First-principles data

ωB97X-D3(BJ) run on gas-phase oxidative addition of NH₃ to CoH(PF₃)₃ to form CoH₂(NH₂)(PF₃)₃ (remark: a species has a lower, rearranged form; the path may end in a higher isomer of the product; a species is a high-lying quintet, not what would really form) finished: N-H distance (broken bond, in the product) = 3.48 Å, N-H Mayer bond order (broken bond, in the product) = 0.00, Co-N distance (new bond in the product) = 1.85 Å, Co-N Mayer bond order (new bond in the product) = 1.04, Co-H distance (new bond in the product) = 1.74 Å, Co-H Mayer bond order (new bond in the product) = 0.42